First-principles data

At the RPA+ on r2SCAN's orbitals level, Si migration by the vacancy mechanism in ZrO2 (monoclinic, on Zr's site, paired with a vacancy of Zr, charge -4) (remark: this method missed its lab check) shows an E_mig (within the (0 1 -1) plane) of 4.57 eV.
According to r2SCAN, the (011) surface of Mn2FeAl in Imm2 (ending in Al over Fe) has a WF of 4.3 eV.